ωB97M-V//ωB97X-D3(BJ) gives gaseous TaF(NH2) (name: amidofluorotantalum) (remark: a ground state's spin is unsure) a Ta-centred 6s character of the orbital holding the additional electron in the structurally relaxed anion of 68 %, a Ta-centred 5d character of the orbital holding the additional electron in the structurally relaxed anion of 23 %, a share of the attached electron's orbital in the relaxed anion not accounted for by the isolated atoms' occupied shells of 7 % and an RMS orbital radius of the additional electron in the relaxed negative ion of 2.4 Å.
ωB97M-V//ωB97X-D3(BJ) predicts that gaseous TaHF (name: fluorohydridotantalum) has a Ta-centred 6s character of the orbital holding the additional electron in the structurally relaxed anion of 59 %, a Ta-centred 5d character of the orbital holding the additional electron in the structurally relaxed anion of 30 %, a share of the attached electron's orbital in the relaxed anion not accounted for by the isolated atoms' occupied shells of 8 % and an RMS orbital radius of the additional electron in the relaxed negative ion of 2.2 Å.